Simulation summary

Si(111), with one H on each top Si atom, etch step (*Si)3SiF + F(g) → (*Si)2SiF2 + *Si• (F• breaking the Si-Si back bond), 1.15 nm² cell
functional: RPBE//r2SCAN+rVV10
remark: not checked against measurements
product energy with respect to the separated reactants: -3.12 eV

amorphous Si3N4 with 4.3×10¹⁴ cm⁻² NH2 and 4.3×10¹⁴ cm⁻² NH, reaction [C5HF6O2]* + HfCl4 → Cl* + [C5HF6O2]HfCl3 at a full inhibitor layer of hexafluoroacetylacetone (enol) (bound by Hhfac + NH2* → C5HO2F6* + NH3; 1.7 per nm²), simulation cell cross-section 1.16 nm²
functional: optB88-vdW//r2SCAN+rVV10
remark: not checked against measurements; its edge-sharing tetrahedra may be unusually reactive; one patch of a glass that a learned potential made; the slab has a lower form
ETS relative to the separated reactants: 0.74 eV
energy barrier with respect to the adsorbed state: 1.57 eV
adsorbed-product state energy with respect to the isolated reactants: -0.91 eV
reaction energy to the fully separated products, referenced to the separated reactants: 0.13 eV

MoO2Cl2 on clean Si0.5Ge0.5(100), p(2×2) reconstruction with asymmetric (buckled) dimers, coverage 0.82 per nm², reacted: split into MoO2Cl (on Ge and Si) and Cl (on Si), 1 Mo-Cl bond opened
functional: r2SCAN+rVV10
remark: this method missed its lab check; one random arrangement of the alloy; other products may be lower
reactive adsorption energy relative to the gas-phase molecule (negative = exothermic): -3.03 eV

neutral He atom interacting with a neutral Mn atom in vacuum, lowest-energy spin-unrestricted solution found
functional: scalar-relativistic MP2
remark: unlike r2SCAN's
net number of unpaired electrons at 0.35 Å: 3
net number of unpaired electrons at 0.4 Å: 3
net number of unpaired electrons at 1.2 Å: 3

ZrO2 in the polar orthorhombic Pca2_1 structure with La replacing 3.12% and Al replacing 3.12% of the cations, charge-balanced by vacancies on 1.56% of the O sites, no applied stress, one SQS realization with cell contents Zr30LaAlO63
functional: r2SCAN+rVV10
remark: not checked against measurements
⟨ε∞⟩: 5.01

a free-standing (112) film of 5 cation layers cut from tetragonal (P42/nmc) ZrO2, indexed on a 3.6 × 3.6 × 5.2 Å cell, bare, held to its symmetry
functional: PBEsol in Quantum ESPRESSO on r2SCAN+rVV10 geometries
remark: not checked against measurements; keeps its phase only while its symmetry is held
surface formation energy (mean of both faces): 1.7 J m-2

Mg/Ti co-substituted wurtzite AlN with cation-site fractions of 16.7% Mg and 16.7% Ti, fully relaxed, single Al32Mg8Ti8N48 SQS, single domain
functional: DFT (LDA)
remark: not checked against measurements
elastic stiffness constant C11: 325 GPa
elastic stiffness constant C12: 145 GPa
elastic stiffness constant C13: 127 GPa
elastic stiffness constant C33: 241 GPa
elastic stiffness constant C44: 97 GPa

Si3N4/Al0.25Ga0.75N (polar faces), N atom (bonded to 3 Ga at 1.86 to 1.87 Å; 5.6 Å from the defect's centre; 0.8 Å into the Al0.25Ga0.75N from the interface at the N face (000-1) of Al0.25Ga0.75N) at an N vacancy (charge -1; 1.4 Å into the amorphous Si3N4 from the interface at the N face (000-1) of Al0.25Ga0.75N) in a stack
functional: PBEsol ΔSCF on HSE06 geometries
remark: atoms' shifts narrowly missed their lab check; one small model of the interface; not converged with the cell's size
N 1s binding energy shift with respect to the same atom without the defect: -0.36 eV
N 1s initial-state shift referenced to the same atom without the defect: -0.39 eV

MoSi2 (I4/mmm), suspended 0.46 nm diameter [100]-oriented nanowire, Mo2Si2 per period, 4 atoms in total
functional: PBEsol on rescaled r2SCAN geometries
remark: functionals differ widely on its moments
electronic density of states at the Fermi energy, N(EF): 0.676 states/(eV atom)

Ti (P63/mmc), [1-100]-oriented open step edge on the (0001) face, vicinal (11-24), 2.9 Å terraces, step height 1 ML, no reconstruction, avg. of 2 alternating steps
functional: RPBE on rescaled PBEsol geometries
remark: the same calculation in r2SCAN+rVV10 missed its lab check
energy to form one repeat length of step edge: 579 meV
step line energy: 112.8 meV/Å

gas-phase reaction Hf(N(CH3)2)3Cp + HOSiH2OSiH2OH → Hf(OSiH2OSiH2OH)(N(CH3)2)3 + CpH, second reactant: a molecular model of a pair of neighbouring silanols; surface modeled: silica
functional: ωB97X-D3(BJ)
H-O Mayer bond order (longer reacting bond in the second reactant): 0.93

InGaZnO4 with an amorphous structure, Ga atom (neighbours O at 1.83, 1.85, 1.88 and 1.90 Å; nearest metal In at 3.02 Å; 4.47 Å from the defect) at an O vacancy (charge +1; the missing O was bonded to 2 In and 2 Ga; nearest metals In at 2.0 Å, Ga at 2.1 Å, Ga at 2.3 Å, In at 2.6 Å and Zn at 2.9 Å)
functional: HSE06 on r2SCAN geometries
remark: not checked against measurements; a learned potential made the glass; it may ionize in a larger cell; this method's Ga and In couplings were 30 to 70% too small in two measured radicals; the isotropic part lacks core polarization; this form is never the stable one in HSE06
isotropic hyperfine parameter for ⁶⁹Ga: 159 MHz
smallest-magnitude principal component of the ⁶⁹Ga HFC tensor: 152 MHz
intermediate-magnitude principal value of the ⁶⁹Ga hyperfine tensor: 152 MHz
⁶⁹Ga hyperfine coupling Azz (largest-magnitude principal value): 171 MHz

TiN(111), with a full layer of O in the places of the next N, and H on one O in three, reaction O-H* + MoF6 → O-MoF5* + HF, 0.93 nm² cell
functional: RPBE//r2SCAN+rVV10
remark: r2SCAN+rVV10 missed its lab check on barriers; includes a rearrangement of the surface
energy barrier with respect to the adsorbed state: 1.77 eV

ZnF2 (110), ligand transfer F* + AlCl(CH3)2 → Cl* + AlF(CH3)2, which hands Cl to a top Zn atom (originally bonded to 5 F), 1.65 nm^2 surface supercell
functional: r2SCAN+rVV10
TS Bader partial charge on the reacting Zn atom: 1.43 e
TS Bader partial charge on the reacting F atom: -0.86 e
TS Bader partial charge on the reacting Al atom: 2.50 e
TS Bader partial charge on the reacting Cl atom: -0.63 e

Si32P4O74 model of phosphosilicate glass with one phosphorus atom per eight silicon atoms, one Kr atom, static, min.-energy site, 1 cell, d(center–nearest atom) = 3.26 Å in pristine glass, min. contact d(Kr···O) = 3.29 Å
functional: r2SCAN+rVV10
remark: the glass is a bond-switching model
krypton partial charge from Bader analysis: 0.01 e
maximum atomic displacement of the glass: 0.05 angstrom
deformation energy of the glass: 0.01 eV

bare, unpassivated amorphous Al2O3, Cl atom (bonded to Hf; Cl-Hf 2.35 Å) of intact adsorbed HfCl4, θ = 0.90 nm⁻²
functional: r2SCAN ΔSCF on r2SCAN+rVV10 geometries
remark: its lab check passed, but had no case like this; one small patch, and a learned potential made the glass; at best metastable, as a reacted form is lower
Cl 2p3/2 binding energy (referenced to the vacuum level of the adsorbate-free surface, calibrated to one measured line): 204.09 eV